{"compound": "(100) Co2CaSiP surface", "space_group": "No. 107", "system": "slab thickness = 5.7 Å", "method": "HSE", "D(E) averaged from about 0.2 eV below to about 0.2 eV above EF [states/eV per atom]": 0.296}